Computed values

Formula; Symmetry; Theory; Remark; B/G ratio; Longitudinal elastic wave velocity (vl) [km/s]; Sound velocity vT (shear mode) [km/s]; Average elastic wave velocity vm [km/s]; Debye temperature [K]; Minimum phonon thermal conductivity [W m⁻¹ K⁻¹]
TiP2S6; #43; r2SCAN+rVV10; -; 2.32; 3.29; 1.72; 1.93; 197; 0.44
ScHf2Zr3; #189; r2SCAN meta-GGA; metallic, and in good metals electrons carry most of the heat; 1.79; 4.47; 2.53; 2.81; 294; 0.65
ScZrRuIn; #99; r2SCAN meta-GGA; metallic, and in good metals electrons carry most of the heat; 1.84; 5.16; 2.90; 3.23; 357; 0.84
Ba2Pd2Zn3; C2/m; r2SCAN meta-GGA; metallic, and in good metals electrons carry most of the heat; 2.36; 3.51; 1.82; 2.04; 212; 0.48
Mg8Pd2Au; #12; r2SCAN meta-GGA; metallic, and in good metals electrons carry most of the heat; 2.45; 4.25; 2.18; 2.45; 273; 0.67
LiSr3MoO6; #15; r2SCAN+U; -; 2.04; 5.81; 3.16; 3.53; 437; 1.2
CaMg3Au4; #123; r2SCAN meta-GGA; metallic, and in good metals electrons carry most of the heat; 2.77; 3.43; 1.70; 1.90; 212; 0.53
SrFe(CO3)2; P-1; r2SCAN+U; -; 3.09; 5.90; 2.81; 3.16; 412; 1.2